DFT results

compound, system, theory, remark, most stable defect charge state with the Fermi energy at the amorphous In2O3 valence-band edge [e], stable defect charge for the Fermi level at the bottom of the conduction band of amorphous In2O3 [e]
defect complex V_O + 2 Cl near the heterointerface of an amorphous HfO2 film on amorphous In2O3, "a-In2O3 side of interface 1, d = 0.6 Å", TASK, one site in one model; shallow levels aren't counted; includes a wider rearrangement of the stack, 2, 0.00